First-principles data

We ran HSE06 hybrid DFT on ZnGeAsP (Cc) and found that its calculated band gap is 1.6 eV.
We ran HSE06 hybrid DFT on BeNaP (C2/m) and found that its net magnetic moment is 0.0 μB/atom.
When SrGeB2O6 (P1) is calculated with r2SCAN meta-GGA, the highest zone-centre line's slope with pressure is -10.45 cm⁻¹ per GPa, the highest zone-centre line's Grüneisen parameter is -0.48, the slope with pressure of the highest Raman-active line is -10.45 cm⁻¹ per GPa, the bulk modulus under hydrostatic pressure is 50 GPa and the highest vibration at Γ, without the longitudinal shift is 1081 cm⁻¹.
When Rb3(NO2)I2 (C2) is calculated with r2SCAN meta-GGA, the electronic permittivity by r2SCAN is 2.51.
We ran r2SCAN meta-GGA on HfCu$_{2}$Te$_{3}$ (C2/m) and found that its density is 7.59 g/cm³, its energy above competing phases is -24 meV/atom and its cohesive energy is 4.05 eV/atom.
When CaBaF$_{6}$ (P2/m) is calculated with r2SCAN+rVV10, the density is 4.36 g/cm³, the energy above competing phases is 109 meV/atom and the cohesive energy is 4.33 eV/atom.
We ran r2SCAN+rVV10 with independent particles and r2SCAN+rVV10's gap, where absorption reaches 1 per μm on Na5CaSnSb (R3m) (remark: by direct transitions alone, 0.26 eV above the indirect gap) and found that its photon energy at which absorption reaches 1 per μm is 0.76 eV.
We ran r2SCAN+rVV10 on PtTmOS$_{2}$Cl (P-3m1) and found that its volume is 19 Å³/atom.
We ran HSE06 hybrid DFT on LaSbO4 (C2/c) and found that its calculated least direct gap is 4.44 eV.
When CoLi$_{2}$O$_{3}$ (C2/m) is calculated with HSE06 hybrid DFT, the formation energy is -1.6 eV/atom.
When Ba2ZnSi3 (Imm2) is calculated with r2SCAN+rVV10, the net magnetic moment is 0.0 μB/atom.
When Hg$_{9}$O (R-3m) (wavelength: 633, thickness: 10) is calculated with r2SCAN, from the optical spectrum, the plasma energy of the free electrons is 5.00 eV.
We ran HSE06 hybrid DFT on Cs2SrI4 (I4/mmm) and found that its calculated least direct gap is 4.86 eV.
When Li3FeMoO5 (P-1) is calculated with r2SCAN+U, the formation energy is -2.1 eV/atom.
When RbAsSe$_{2}$ (P-1) is calculated with r2SCAN+rVV10, the net magnetic moment is 0.0 μB/atom.
When AuLaO$_{3}$ (Pnma) is calculated with r2SCAN meta-GGA, the calculated band gap is 1.4 eV.